{"compound": "Ag2MgSiTe4", "space_group": "I-4", "method": "r2SCAN+rVV10", "density [g/cm³]": 5.26, "energy above competing phases [meV/atom]": 18, "cohesive energy [eV/atom]": 3.18}
{"compound": "intermetallic PmPd2Au4", "space_group": "I4/mmm, tetragonal", "method": "r²SCAN", "density [g/cm³]": 14.51, "energy above competing phases [meV/atom]": -10, "states at Fermi level [per eV per atom]": 0.41}
{"compound": "iron titanium oxide Fe4Ti2O9", "space_group": "Cc, monoclinic", "method": "r2SCAN+U", "density [g/cm³]": 4.92, "energy above competing phases [meV/atom]": 27}
{"compound": "Pb3GeO5", "space_group": "P2_1, monoclinic", "method": "r2SCAN+rVV10", "density [g/cm³]": 8.59, "energy above competing phases [meV/atom]": -7, "cohesive energy [eV/atom]": 4.55}
{"compound": "Th2Co2In", "space_group": "Cmmm", "method": "r2SCAN+rVV10", "density [g/cm³]": 10.96, "energy above competing phases [meV/atom]": -13, "cohesive energy [eV/atom]": 5.35, "states at Fermi level [per eV per atom]": 0.52}
{"compound": "titanium aluminum hydride Ti3AlH", "space_group": "Pm-3m, cubic", "system": "NSP calculation", "method": "r²SCAN", "density [g/cm³]": 4.24, "cohesive energy [eV/atom]": 4.40, "states at Fermi level [per eV per atom]": 0.797}
{"compound": "potassium bismuth oxide KBiO2", "space_group": "C2/c, monoclinic", "method": "r2SCAN+rVV10", "density [g/cm³]": 6.31, "energy above competing phases [meV/atom]": -46, "cohesive energy [eV/atom]": 3.84}
{"compound": "intermetallic Ca4AuZn3", "space_group": "Pmm2, orthorhombic", "method": "r²SCAN", "density [g/cm³]": 4.43, "energy above competing phases [meV/atom]": 20, "cohesive energy [eV/atom]": 2.43, "states at Fermi level [per eV per atom]": 0.68}
{"compound": "intermetallic CaMg8Cu4", "space_group": "I4/mmm, tetragonal", "method": "r²SCAN", "density [g/cm³]": 3.33, "energy above competing phases [meV/atom]": 44, "cohesive energy [eV/atom]": 2.48, "states at Fermi level [per eV per atom]": 0.41}
{"compound": "Ca5Sn2", "space_group": "Cccm", "method": "r²SCAN", "density [g/cm³]": 3.20, "energy above competing phases [meV/atom]": 50, "cohesive energy [eV/atom]": 3.02, "states at Fermi level [per eV per atom]": 0.17}
{"compound": "intermetallic TaNb6Au", "space_group": "Pm-3, cubic", "method": "r²SCAN", "density [g/cm³]": 10.73, "energy above competing phases [meV/atom]": 10, "cohesive energy [eV/atom]": 6.29, "states at Fermi level [per eV per atom]": 1.47}
{"compound": "ordered MoTe1.5Se0.5", "space_group": "P6_3/mmc, hexagonal", "method": "r2SCAN+rVV10", "density [g/cm³]": 7.37, "energy above competing phases [meV/atom]": 9, "cohesive energy [eV/atom]": 4.11}
{"compound": "intermetallic HfNiBi", "space_group": "F-43m, cubic", "method": "r²SCAN", "density [g/cm³]": 12.35, "energy above competing phases [meV/atom]": 158, "cohesive energy [eV/atom]": 4.67, "states at Fermi level [per eV per atom]": 0.56}
{"compound": "alpha-tantalum hemicarbide", "method": "GGA-PBEsol", "density [g/cm³]": 15.21, "energy above competing phases [meV/atom]": -92, "states at Fermi level [per eV per atom]": 0.22, "lab value": "density 15 g/cm³"}
{"compound": "neodymium niobium silicide Nd2Nb3Si4", "space_group": "Pnma, orthorhombic", "method": "r²SCAN", "density [g/cm³]": 6.58, "energy above competing phases [meV/atom]": -7, "states at Fermi level [per eV per atom]": 0.32}
{"compound": "double perovskite Sr2NdTaO6", "method": "r²SCAN", "density [g/cm³]": 6.70, "energy above competing phases [meV/atom]": -7}
{"compound": "hafnium manganese boride HfMnB3", "space_group": "Cmcm, orthorhombic", "method": "r²SCAN", "density [g/cm³]": 9.33, "cohesive energy [eV/atom]": 6.38, "states at Fermi level [per eV per atom]": 0.154}
{"compound": "rock-salt ScN", "space_group": "Fm-3m", "system": "no spin", "method": "r2SCAN+rVV10", "density [g/cm³]": 4.33, "cohesive energy [eV/atom]": 6.75, "lab value": "ScN (cubic, Fm-3m): density 4.21 g/cm³ (theoretical density); ScN (rock-salt, Fm-3m): cohesive energy 6.7 eV per atom"}
{"compound": "Sb2Se", "space_group": "P-3m1, trigonal", "method": "r2SCAN+D4", "density [g/cm³]": 6.10, "energy above competing phases [meV/atom]": 22, "states at Fermi level [per eV per atom]": 0.04}
{"compound": "lanthanum vanadium oxide La11V12O36", "space_group": "P1, triclinic", "method": "r2SCAN+U", "density [g/cm³]": 6.31, "energy above competing phases [meV/atom]": 12}
{"compound": "intermetallic CaAg2Al3", "space_group": "P6/mmm, hexagonal", "method": "r²SCAN", "density [g/cm³]": 4.86, "energy above competing phases [meV/atom]": -29, "cohesive energy [eV/atom]": 3.41, "states at Fermi level [per eV per atom]": 0.25}
{"compound": "mercury tin selenide HgSnSe", "space_group": "C2/m, monoclinic", "method": "r²SCAN", "density [g/cm³]": 7.95, "energy above competing phases [meV/atom]": 40, "cohesive energy [eV/atom]": 2.33, "states at Fermi level [per eV per atom]": 0.11}
{"compound": "magnesium cadmium zinc selenide MgCd2ZnSe4", "space_group": "I-42m, tetragonal", "method": "r2SCAN+rVV10", "density [g/cm³]": 4.99, "energy above competing phases [meV/atom]": 16, "cohesive energy [eV/atom]": 3.04}
{"compound": "ε-HfH2", "space_group": "I4/mmm", "method": "r²SCAN", "density [g/cm³]": 11.59, "cohesive energy [eV/atom]": 4.21, "states at Fermi level [per eV per atom]": 0.156, "lab value": "density 11.4 g/cm³"}